harmonic transition-state theory on r²SCAN+rVV10//rev-vdW-DF2 predicts that the reaction HCOOH* → CHOH* + O* on Mo(110) precovered with 5.3 Cl per nm² (1.12 nm² cell) (remark: the same calculation in rev-vdW-DF2 missed its lab check on clean surfaces' barriers; the barrier may be too high, as the path starts above the reactants' lowest state; the layer rearranges into a higher form than its reference, and a lower one may exist; any barrier to entering the layer is left out) has a log10 of the reactive uptake coefficient at 300 °C, excluding site blocking by the layer of 0.0.
harmonic transition-state theory on RPBE//rev-vdW-DF2 gives the reaction Ru(C6H6)(chd)* → Ru(chd)* + C6H6* on Ru(0001) precovered with 5.0 O per nm² (1.59 nm² cell, chd: 1,3-cyclohexadiene) (remark: any barrier to entering the layer is left out; DFT didn't follow the whole path; the saddle is mainly another motion than the bond's breaking; may be too fast, as any rise to the separated fragments isn't counted) a log10 of the reactive uptake coefficient at 300 °C, excluding site blocking by the layer of -24.3.